When the (11-20) surface of CdZnSeTe (R3m) (6.6 Å film) is calculated with HSE06@PBE, the calculated min. direct gap is 2.255 eV.

We ran r²SCAN on a (001)-oriented B1 hafnium mononitride surface (4.5 Å thin film) and found that its DOS near E_F (about ±0.2 eV) is 0.447 states/eV per atom.

When the (11-20) surface of InGaZnO4 (indium gallium zinc oxide) (#160) (8.2 Å thin film) is calculated with LDA, the E_vac − E_CBM is 4.87 eV.

When Nb substituting for W in W (Im-3m) (12.5% Nb) is calculated with PBEsol, the DOS near E_F (about ±0.4 eV) is 0.428 states/eV per atom.

When a neutral B vacancy in BNbO4 (I41/amd) (36-atom cell, from the pure elements) is calculated with PBEsol (remark: doubtful: it includes the strain energy of another functional's geometry), the formation enthalpy is 11.07 eV.

When a (100)-oriented Mo3Ag2 surface (#12) (6.8 Å thin film) is calculated with rev-vdW-DF2, the DOS near E_F (about ±0.2 eV) is 1.112 states/eV per atom.

We ran MACE-MPA-0 (machine-learned potential) on an Y atom occupying a Ba lattice site in orthorhombic barium dihydride (1 in every 8 substituted) and found that its substitution energy is 0.39 eV.

We ran SCAN on a neutral B vacancy in zinc-blende boron monophosphide (supercell of 54 atoms) (remark: doubtful) and found that its total spin moment m_s of the cell is 0.185 Bohr magnetons and its largest on-site spin moment is 0.020 Bohr magnetons.

When Ti6MoWC2N2 (#5) is calculated with PBE, the DOS near E_F (about ±0.4 eV) is 0.528 states/eV per atom and the excess enthalpy over a mechanical mixture of Imm2 Ti3WCN and Imm2 Ti3MoCN is -0.476 meV/atom.

When neutral N in an interstitial position in NbS2 (niobium disulphide) (#194) (supercell of 24 atoms) is calculated with PBE+D3(BJ) (remark: doubtful), the DOS near E_F (about ±0.4 eV) is 0.465 states/eV per atom.

When a neutral W-on-Mo antisite (site 3 of 3) in W3Mo5N8 (#8) (supercell of 32 atoms) is calculated with r2SCAN+SOC, the DOS near E_F (about ±0.4 eV) is 0.349 states/eV per atom.

When neutral H in an interstitial position in tetragonal barium titanium oxide (40-atom supercell, referenced to the pure elements) is calculated with PBEsol, the formation enthalpy is 3.27 eV.

We ran PBE on a F atom occupying a C lattice site in TaNb2CN2 (#156) (1 in every 4 substituted) (remark: doubtful) and found that its DOS near E_F (about ±0.4 eV) is 0.209 states/eV per atom.

We ran PBE on a Hf atom occupying a Nb lattice site in NbMoCN (#156) (1 in every 9 substituted) and found that its a-axis length is 2.942 angstrom, its cell length c is 5.781 angstrom, its ⟨d_NN⟩ (dopant site, 6-fold coordination) is 2.274 angstrom and its relative variation of the volume per atom is 0.692 %.

We ran PBE on a (11-20)-oriented Sn2GeSi surface (#160) (H-terminated 8.6 Å slab) (remark: doubtful: it includes the strain energy of another functional's geometry) and found that its surface energy referenced to the bulk and molecular H2 is 0.365 J m⁻².

When an isolated sheet of HfVSe4 (#10) (layer number N = 1) is calculated with LDA, the E_vac − E_F is 5.53 eV.